First-principles data

| Crystal | Space group | Theory | Result |
|---|---|---|---|
| C$_{17}$H$_{11}$N$_3$O$_3$ | P2$_1$, No. 4 | r²SCAN + SOC | valence spin splitting 0.00 meV; conduction spin splitting 0.00 meV |
| NaAg$_2$PSe$_4$ | I$\bar{4}$2m, No. 121 | r²SCAN + SOC | valence spin splitting 3 meV; valence spin splitting coefficient α 0.15 eV Å; conduction spin splitting 0.00 meV; conduction spin splitting coefficient α 0.06 eV Å |
| KInZrF6 | P-31c | r²SCAN + SOC | valence spin splitting 0.00 meV; valence spin splitting coefficient α 0.00 eV Å; conduction spin splitting 0.00 meV; conduction spin splitting coefficient α 0.00 eV Å |
| C$_8$H$_{16}$Au$_2$N$_8$Zn | C2/m, No. 12 | r²SCAN + SOC | valence spin splitting 0.00 meV; valence spin splitting coefficient α 0.00 eV Å; conduction spin splitting 0.00 meV; conduction spin splitting coefficient α 0.00 eV Å |
| LiSr$_2$ScB$_4$O$_{10}$ | P2$_1$/c, No. 14 | r²SCAN + SOC | valence spin splitting 0.00 meV; valence spin splitting coefficient α 0.00 eV Å; conduction spin splitting 0.00 meV; conduction spin splitting coefficient α 0.00 eV Å |
| C$_{15}$H$_{17}$NO$_4$ | P$\bar{1}$, No. 2 | r²SCAN + SOC | valence spin splitting 0.00 meV; valence spin splitting coefficient α 0.00 eV Å; conduction spin splitting 0.00 meV; conduction spin splitting coefficient α 0.00 eV Å |
| C8H16Br4S4Sn | Cmcm | r²SCAN + SOC | valence spin splitting 0.00 meV; valence spin splitting coefficient α 0.00 eV Å; conduction spin splitting 0.00 meV; conduction spin splitting coefficient α 0.00 eV Å |
| Ba$_5$As$_2$O$_2$ | Ima2, No. 46 | r²SCAN + SOC | valence spin splitting 83 meV; valence spin splitting coefficient α 0.93 eV Å; conduction spin splitting 0.00 meV; conduction spin splitting coefficient α 0.08 eV Å |
| C$_{12}$H$_{14}$N$_2$O$_2$S$_2$ | P$\bar{1}$, No. 2 | r²SCAN + SOC | valence spin splitting 0.00 meV; valence spin splitting coefficient α 0.00 eV Å; conduction spin splitting 0.00 meV; conduction spin splitting coefficient α 0.00 eV Å |
| PaVO$_5$ | C2/c, No. 15 | r²SCAN + SOC | valence spin splitting 0.00 meV; valence spin splitting coefficient α 0.00 eV Å; conduction spin splitting 0.00 meV; conduction spin splitting coefficient α 0.00 eV Å |
| Rb2NaGeBr5 | Cmc21 | r²SCAN + SOC | valence spin splitting 3 meV; valence spin splitting coefficient α 0.13 eV Å; conduction spin splitting 110 meV |
| Pb$_5$SeS$_4$ | I4/mmm, No. 139 | r²SCAN + SOC | valence spin splitting 0.00 meV; valence spin splitting coefficient α 0.00 eV Å; conduction spin splitting 0.00 meV; conduction spin splitting coefficient α 0.00 eV Å |